Simulation summary

When an ultrathin sheet of PtSnS$_4$ (P2/m, monoclinic) (2-layer-thick film) is calculated with DFT-PBEsol, the calculated smallest direct gap is 1.375 eV. We ran DFT (LDA) on TiCoSi (Pnma) and found that its density of states within about 0.4 eV of the Fermi level is 0.810 states/eV per atom. We ran MACE-MPA-0 (machine-learned potential) on Al$_7$BSb$_4$As$_4$ (Pm, monoclinic) and found that its volume is 25.3 Å³ per atom. We ran DFT (LDA) on Mn substituting for Cr in WCrSi4 (C2/m) (1 in 6) (remark: doubtful: it includes the strain energy of another functional's geometry) and found that its substitution energy is 0.18 eV. We ran DFT (LDA) on a hcp La(10-10) slab (P6$_3$/mmc, hexagonal) (12.7 Å thick) and found that its work function is 3.22 eV. In the lab, La (α, hexagonal, P63/mmc) shows a work function of 3.5 eV. We ran PBEsol0 on the F$_{O}$ defect (site 4 of 4) in ScLuSi$_2$O$_7$ (C2, monoclinic) (substituted fraction x = 1/21) and found that its calculated widest gap near the Fermi level is 5.752 eV, its calculated gap between filled and empty levels is 1.080 eV, its net spin moment of the cell is 1 μB and its largest spin moment on one atom is 0.396 μB. When a neutral Cd vacancy in Mg2CdZnTe4 (P3m1) (32-atom cell) is calculated with DFT-PBE, the mean outward shift of the defect site's first shell of neighbours is -0.206 Å and the largest shift of a host atom is 0.209 Å. When a MoHfN$_2$O$_2$(001) slab (C2/m, monoclinic) (13.0 Å thick) is calculated with SevenNet-l3i5 (machine-learned potential), the surface energy is 0.61 J/m². When the (10-10) surface of GaSe (P63/mmc) (13.0 Å film) is calculated with DFT-PBE, the surface energy is 0.30 J/m². When TiTaC2 (P4/mmm) is calculated with optB88-vdW, the density of states within about 0.2 eV of the Fermi level is 0.303 states/eV per atom and the mean Fermi velocity is 6.680 10⁵ m/s. We ran DFT-PBEsol on the (001) surface of eta-AuSn4 (Ccce) (6.5 Å film) (remark: doubtful) and found that its density of states within about 0.2 eV of the Fermi level is 0.556 states/eV per atom. We ran DFT-PBEsol on Al$_{12}$ScMg$_{16}$ (I-43m, cubic) and found that its energy of formation is -0.06 eV per atom. When the Cl$_{O}$ defect (site 2 of 2) in a sheet of MoO$_2$Br$_2$ (with 12.5% chlorine) is calculated with HSEsol, the electron affinity is 6.33 eV. When C substituting for N in WMoN2 (P63/mmc) (1 in 16) is calculated with vdW-DF2, the density of states within about 0.4 eV of the Fermi level is 0.354 states/eV per atom. We ran DFT-PBE on SnGe$_4$SiN$_8$ (C2/m, monoclinic) and found that its calculated widest gap near the Fermi level is 1.553 eV and its calculated gap between filled and empty levels is 1.553 eV. When gamma-Ge$_3$N$_4$ is calculated with DFT-PBE, the volume is 10.3 Å³ per atom. We ran ADP (force field) on the (0001) surface of hcp Ni (P63/mmc) (10.2 Å film) and found that its surface energy is 1.92 J/m². When Ni (Fm-3m) is measured, the mean surface energy is 1.86 J/m² (in ultra high vacuum or helium). When an oP10-FeB$_4$(001) slab (7.5 Å thick) is calculated with DFT-PBE (remark: doubtful), the work function is 5.36 eV. When the Mg$_{Ga}$ defect in β-AlGaO$_3$ (C2/m, monoclinic) (with 16.7% magnesium) is calculated with DFT-PBE (remark: doubtful), the net spin moment of the cell is 0.999 μB. We ran DFT-PBEsol on MoTaN$_2$ (P3m1, trigonal) and found that its lattice constant a is 2.873 Å and its lattice constant c is 11.45 Å. We ran DFT-PBEsol on the Cd$_{Al}$ defect in AlFe$_2$Mn (Immm, orthorhombic) (biaxial ε$_∥$ = +0.75% in (100) ({110} in cubic indices), 1/8 substitution) and found that its lattice constant a is 3.981 Å, its lattice constant b is 3.990 Å, its lattice constant c is 5.628 Å, its mean distance from the doped site to its 8 nearest neighbours is 2.517 Å and its change in volume per atom is 0.932 %. When a PtIrO$_4$(010) slab (Cmmm, orthorhombic) (12.9 Å thick) is calculated with MACE-MPA-0 (machine-learned potential), the surface energy is 1.16 J/m². We ran SevenNet-0 (machine-learned potential) on a Mn$_2$SrAs$_2$(11-20) slab (P-3m1, trigonal) (7.9 Å thick) (remark: not the ground state) and found that its surface energy is 0.65 J/m². When a neutral Al vacancy (site 1 of 2) in InAl2BP4 (P3m1) (32-atom cell, from the pure elements) is calculated with DFT-r2SCAN (remark: doubtful), the defect formation energy is 4.33 eV. When a NiPtGe$_2$(100) slab (Pmn2$_1$, orthorhombic) (7.1 Å thick) is calculated with MACE-MPA-0 (machine-learned potential), the surface energy is 1.14 J/m². When Mg4ZnCdO6 (Cm) is calculated with DFT-PBEsol, the volume is 12.5 Å³ per atom. We ran DFT-PBEsol on an AlSb(110) slab (F-43m, cubic) (10.9 Å thick) and found that its surface energy is 0.63 J/m². We ran PBE+D3(BJ) on a CuPt-ordered AlGaAs$_2$(11-20) slab (12.2 Å thick) and found that its ionization potential is 5.01 eV. We ran DFT-PBE on Sn$_3$Fe$_6$Si$_2$Ge (P-6m2, hexagonal) (remark: doubtful: it includes the strain energy of another functional's geometry) and found that its energy of mixing from Fe2SnGe and Fe2SnSi in the P-6m2 structure is -14.22 meV/atom. When the Vac$_{P}^{0}$ defect (next to 4 Nb and 2 Ta) in NbTaP$_2$ (Imm2, orthorhombic) (36-site supercell) is calculated with SCAN (remark: doubtful), the net spin moment of the cell is 0.384 μB and the largest spin moment on one atom is 0.039 μB. When As substituting for Se in Janus SnSSe (P3m1) (16.7% As) is calculated with r2SCAN+rVV10 (remark: doubtful: the moment doesn't fit the electron count, so bands are partly filled on this k-mesh), the net spin moment of the cell is 0.744 μB and the largest spin moment on one atom is 0.154 μB. We ran DFT-PBE on an AlGaN$_2$(11-20) slab (P3m1, trigonal) (9.5 Å thick) and found that its calculated smallest direct gap is 2.218 eV.